Computed values

compound & space group & method & formation energy from the elements [eV atom⁻¹] \\
\hline
orthorhombic C$_3$H$_5$F$_5$NNb & Pna2$_1$, orthorhombic & HSE06+D3(BJ) & -1.3 \\
orthorhombic In$_3$GaAs$_2$Sb$_2$ & Pmm2, orthorhombic & GGA-PBEsol & -0.1 \\
monoclinic Hf$_2$S$_3$ & C2/m, monoclinic & mBEEF & -1.6 \\
rhombohedral Ge$_4$SnSe$_2$Te$_3$ & R$\bar{3}$m, rhombohedral & optPBE-vdW & -0.2 \\
tetragonal Ti$_5$Mo$_4$Ir & P4/mmm, tetragonal & MACE-MPA-0 (machine-learned potential) & -0.3 \\
tetragonal Cu$_2$CdS$_4$ & I4$_1$/a, tetragonal & GGA-PBEsol & -0.2 \\
cubic Nb$_4$Mn$_4$Ni$_4$Al$_3$Ga & P$\bar{4}$3m, cubic & HSE06 & 0.1 \\
orthorhombic Au$_9$Li$_2$Cu & Cmmm, orthorhombic & SevenNet-l3i5 (machine-learned potential) & -0.2 \\